DFT results

SevenNet-0 (machine-learned potential) run on PdSi2 [I4/mcm] finished: minimum optical phonon frequency ω_min at the Γ point (imaginary modes negative) = -144.1 1/cm
HSE06@PBE run on In₂GaAlO₆ [P6̄m2], [0001]–[112̄0] shear strain: +1.5% finished: calculated E_g = 3.14 eV
LDA run on C49 TiSi2 [Cmcm], -1.5% uniaxial strain along [010] finished: average DOS within approximately ±0.2 eV of the Fermi level = 0.258 states/eV per atom
PBEsol run on perovskite SrVO₃, +1% (111) biaxial strain finished: unit-cell parameter a = 3.828 Å, density = 5.522 g/cm³, average nearest-neighbor distance ⟨d_NN⟩ = 2.070 Å, smallest first-neighbour distance of oxygen = 1.914 Å, longest O–X distance (X = first-shell neighbor) = 1.914 Å, strain along the (111) plane normal = -0.645 % [experimental value: unstrained SrVO3 (perovskite, Pm-3m): a = 3.841 Å (powder diffraction)]
HSE06@PBE run on ZrGeSi₂O₈ [C2/m], at a pressure of 8 GPa finished: calculated E_g = 5.23 eV
PBE run on Sm₅Co₂Ni₁₅Ge₈ [Amm2] finished: unit-cell parameter a = 4.048 Å, lattice parameter b = 25.12 Å, lattice constant c = 8.945 Å
LDA run on β-titanium tribromide [P6₃/mcm], +2.4% (0001) biaxial strain finished: calculated E_g = 0.00 eV
PBEsol run on C (carbon), nanosheet, uniaxial strain of -2% in the sheet plane, transverse to the shortest primitive vector finished: strain energy = 12.77 meV/atom, 2D uniaxial stress σ (positive in tension) = -7.221 N/m